DFT results

orthorhombic B2Fe5Hf [Immm, no. 71], neutral boron-site vacancy, calculated in a cell of 24 atoms; PBEsol+DMFT; maximum PM-phase persistent d-shell moment: 1.688 μB; max. instantaneous d moment: 2.264 μB
RhCo [P-3m1]; PBEsol+DMFT; maximum PM-phase persistent d-shell moment: 0.871 μB; max. instantaneous d moment: 1.671 μB; quasiparticle mass enhancement: 2.031
Mn3Co4Pt [P-4m2]; PBEsol+DMFT; maximum PM-phase persistent d-shell moment: 3.557 μB; max. instantaneous d moment: 3.722 μB
rhombohedral CN3Ti3V (11-20) [R3m, no. 160], 4.4 Å slab; PBEsol+DMFT; maximum PM-phase persistent d-shell moment: 0.263 μB; max. instantaneous d moment: 1.785 μB; quasiparticle mass enhancement: 1.215
hexagonal GeMn3 [P63/mmc, no. 194], germanium-site indium, 25% In doping; PBEsol+DMFT; maximum PM-phase persistent d-shell moment: 1.728 μB; max. instantaneous d moment: 2.532 μB
Fe3Pt [Pm-3n], Al substituting for Fe, 1 in 24; PBEsol+DMFT; maximum PM-phase persistent d-shell moment: 2.478 μB; max. instantaneous d moment: 2.739 μB
tetragonal Mn4Nb5W (110) [P4/mmm, no. 123], 4.3 Å slab; PBEsol+DMFT; maximum PM-phase persistent d-shell moment: 0.596 μB; max. instantaneous d moment: 2.115 μB; quasiparticle mass enhancement: 1.364
tetragonal AlO6TaTi (100) [P42nm, no. 102], 4.6 Å slab; PBEsol+DMFT; maximum PM-phase persistent d-shell moment: 0.000 μB; max. instantaneous d moment: 1.193 μB
FeSi2 [P4/mmm]; PBEsol+DMFT; maximum PM-phase persistent d-shell moment: 0.173 μB; max. instantaneous d moment: 1.572 μB; quasiparticle mass enhancement: 1.334
rhombohedral Co3CuNb2 [R-3m, no. 166], neutral copper-site vacancy, calculated in a cell of 24 atoms; PBEsol+DMFT; maximum PM-phase persistent d-shell moment: 0.503 μB; max. instantaneous d moment: 1.771 μB
rhombohedral Pd4PtSe8 [R-3m, no. 166], neutral platinum-site vacancy, calculated in a cell of 52 atoms; PBEsol+DMFT; maximum PM-phase persistent d-shell moment: 0.060 μB; max. instantaneous d moment: 0.988 μB
MnIr7 [I4/mmm], neutral Mn vacancy, 32-atom cell; PBEsol+DMFT (remark: doubtful: the result may have an error that comes from the set-up or the analysis); maximum PM-phase persistent d-shell moment: 3.065 μB; max. instantaneous d moment: 3.395 μB
tetragonal Cu4Ni [I4/m, no. 87]; PBEsol+DMFT; maximum PM-phase persistent d-shell moment: 0.128 μB; max. instantaneous d moment: 0.959 μB; quasiparticle mass enhancement: 1.341
AsFe, (001) film, roughly 9 Å in thickness, outermost As sites occupied by Bi; PBEsol+DMFT; maximum PM-phase persistent d-shell moment: 1.889 μB; max. instantaneous d moment: 2.315 μB
cubic LaLi3Nb4O12 [Im-3, no. 204], lithium-site silver, site fraction 1/6; PBEsol+DMFT; maximum PM-phase persistent d-shell moment: 0.127 μB; max. instantaneous d moment: 1.418 μB
ilmenite-type MgO3Ti, magnesium-site beryllium, site fraction 1/8; PBEsol+DMFT; maximum PM-phase persistent d-shell moment: 0.038 μB; max. instantaneous d moment: 1.179 μB
tetragonal FeGeSc [I4/mmm, no. 139], germanium-site silicon, site fraction 1/10; PBEsol+DMFT; maximum PM-phase persistent d-shell moment: 0.328 μB; max. instantaneous d moment: 1.745 μB
TiMnIrZn [F-43m]; PBEsol+DMFT; maximum PM-phase persistent d-shell moment: 2.824 μB; max. instantaneous d moment: 3.162 μB
tetragonal As2Fe4Sc (100) [P42/mnm, no. 136], 10.4 Å slab; PBEsol+DMFT; maximum PM-phase persistent d-shell moment: 2.293 μB; max. instantaneous d moment: 2.599 μB
V6AlSn [Pm-3]; PBEsol+DMFT; maximum PM-phase persistent d-shell moment: 0.435 μB; max. instantaneous d moment: 1.951 μB
tetragonal FeGa2Ni [P4/mmm, no. 123]; PBEsol+DMFT; maximum PM-phase persistent d-shell moment: 0.463 μB; max. instantaneous d moment: 1.766 μB
Co4PdNi [P3m1], (11-20) surface, 3.8 Å film; PBEsol+DMFT; maximum PM-phase persistent d-shell moment: 1.650 μB; max. instantaneous d moment: 1.905 μB; quasiparticle mass enhancement: 4.459
tetragonal As2CaCrNi [I-4m2, no. 119], chromium-site molybdenum, site fraction 1/5; PBEsol+DMFT; maximum PM-phase persistent d-shell moment: 2.414 μB; max. instantaneous d moment: 3.024 μB
NaSr3RuO6 [R-3c], neutral Na vacancy, 44-atom cell; PBEsol+DMFT (remark: not the ground state); maximum PM-phase persistent d-shell moment: 2.306 μB; max. instantaneous d moment: 2.641 μB